alpha-Al₂O₃, Ca_{Al}–Ga_{Al}, charge 0, spin 1/2, about C1 symmetry, nucleus: O with 4 Al at 1.86 to 1.99 Å, 2.56 Å from the atom with the most spin / r²SCAN on HSE06 geometries / nuclear quadrupole coupling constant of ¹⁷O: 1.69 MHz / atomic spin population (Voronoi partitioning): 0.052 electrons
ZnO (zinc monoxide), technetium-for-zinc substitution, charge +3, spin 1, about C3v symmetry, nucleus: O with 4 Zn at 1.90 to 2.00 Å, 4.36 Å from the atom with the most spin, mean of 6 alike / r²SCAN on HSE06 geometries / nuclear quadrupole coupling constant of ¹⁷O: -0.80 MHz / atomic spin population (Voronoi partitioning): 0.004 electrons
monoclinic ZrO₂ (P2₁/c, no. 14), Os_{Zr} defect, charge -1, spin 1/2, about C1 symmetry, nucleus: O with 1 Os at 2.01 Å and 2 Zr at 2.01 to 2.15 Å, 2.01 Å from the atom with the most spin / r²SCAN on HSE06 geometries / nuclear quadrupole coupling constant of ¹⁷O: -3.16 MHz / atomic spin population (Voronoi partitioning): 0.045 electrons
baddeleyite-type HfO₂, C_{O}–Ca_{Hf}, charge -1, spin 1/2, on the O site with 3 Hf at a mean 2.08 Å, about C1 symmetry, nucleus: O with 4 Hf at 2.11 to 2.23 Å, 2.69 Å from the atom with the most spin / r²SCAN on HSE06 geometries / nuclear quadrupole coupling constant of ¹⁷O: -0.87 MHz / atomic spin population (Voronoi partitioning): 0.014 electrons
rutile TiO₂, Ga_{Ti}–Hᵢ, charge -1, spin 1/2, about C1 symmetry, nucleus: O with 3 Ti at 1.87 to 2.04 Å, 2.04 Å from the atom with the most spin / HSE (remark: the sign means little, as η is near 1) / nuclear quadrupole coupling constant of ¹⁷O: 1.33 MHz / asymmetry of the EFG tensor: 0.96
zircon (ZrSiO₄), Y_{Zr}–Y_{Zr}, charge -1, spin 1/2, about Cs symmetry, nucleus: O with 1 Si at 1.61 Å, 1 Y at 2.23 Å and 1 Zr at 2.23 Å, 2.97 Å from the atom with the most spin, mean of 2 alike / DD-PBE0 on HSE06 geometries (remark: the sign means little, as η is near 1) / nuclear quadrupole coupling constant of ¹⁷O: -2.49 MHz
cubic Y₂O₃ (Ia3̄, no. 206), Al_{Y}–N_{O}, charge +2, spin 1/2, on the Y site with 6 O at a mean 2.28 Å, about C1 symmetry, nucleus: O with 4 Y at 2.24 to 2.34 Å, 3.07 Å from the atom with the most spin / r²SCAN on HSE06 geometries / nuclear quadrupole coupling constant of ¹⁷O: 0.70 MHz / atomic spin population (Voronoi partitioning): 0.010 electrons
ordered Hf₀.₅Zr₀.₅O₂ (Pc, no. 7), W_{Hf}–v_{Zr}, polar orthorhombic phase, Hf and Zr in alternate (001) planes, charge -3, spin 1/2, about C1 symmetry, nucleus: O with 1 W at 1.94 Å, 1 Zr at 2.21 Å and 1 Hf at 2.24 Å, 1.94 Å from the atom with the most spin / r²SCAN on HSE06 geometries / nuclear quadrupole coupling constant of ¹⁷O: 2.97 MHz / atomic spin population (Voronoi partitioning): 0.065 electrons
zircon-type HfSiO₄, Ti_{Hf} defect, charge -1, spin 1/2, about D2d symmetry, nucleus: O with 1 Si at 1.62 Å and 2 Hf at 2.12 to 2.25 Å, 4.05 Å from the atom with the most spin, mean of 8 alike / PBEsol on HSE06 geometries (remark: the sign means little, as η is near 1) / nuclear quadrupole coupling constant of ¹⁷O: -2.58 MHz
InGaZnO4 (P2/m), Os on Ga's site, Ga and Zn ordered in rows, charge 0, spin 3/2, about Cs symmetry, nucleus: O with 1 Ga at 1.84 Å, 1 Os at 1.96 Å and 1 Zn at 2.03 Å, 1.96 Å from the atom with the most spin, mean of 2 alike / r²SCAN on HSE06 geometries / nuclear quadrupole coupling constant of ¹⁷O: 4.50 MHz / atomic spin population (Voronoi partitioning): 0.188 electrons